1. SrZr<sub>4</sub>As<sub>6</sub>O<sub>24</sub> (space group R-3): DFT-r2SCAN O 2p orbital occupancy per atom 5.0, band center ε_2p − E<sub>VBM</sub> of occupied O states -1.95 eV
2. Ni8GaAs2 (space group Immm): DFT-r2SCAN (remark: metallic, and in good metals electrons carry most of the heat) B/G ratio 2.79, longitudinal wave speed c<sub>L</sub> 5.61 km/s, shear-wave speed c<sub>s</sub> 2.77 km/s, v<sub>m</sub> 3.11 km/s, Debye temperature (Θ<sub>D</sub>) 408 K, minimum lattice thermal conductivity 1.2 W/(m·K)
3. Ba3In2Ge2 (space group Immm): DFT-r2SCAN width of the hyperbolic frequency range 0.20 eV, average imaginary part of the interband relative permittivity (800–2500 nm) 11
4. Bi<sub>4</sub>Rh<sub>6</sub>Sr (space group P-6m2): DFT-r2SCAN Drude plasma energy ħΩ_p 2.85 eV, root-mean-square Fermi velocity 3.55 ×10⁵ m/s, ρλ 23.3 ×10⁻¹⁶ Ω m², minimum unscreened plasma frequency 2.73 eV, largest principal plasma frequency 3.07 eV, ρλ product along the best axis 21.5 ×10⁻¹⁶ Ω m²